Calculated properties

When the reaction O-SiHCl2* + H2O → O-SiHCl(OH)* + HCl (co-reactant's ligand exchange; following O-H* + SiHCl3 → O-SiHCl2* + HCl; the grafted Si is bonded to one O of the surface) on α-cristobalite SiO<sub>2</sub>(101) terminated by 4.9 non-geminal single silanol groups per nm² (1.63 nm² cell) is calculated with transition-state theory on ωB97M-V//r2SCAN+rVV10 with a CCSD(T) cluster correction (remark: r2SCAN+rVV10 missed its lab check on barriers), the log10[k(300 °C)/s⁻¹], starting from the adsorbed state is 8.1 and the log10[k(400 °C)/s⁻¹], starting from the adsorbed state is 8.7.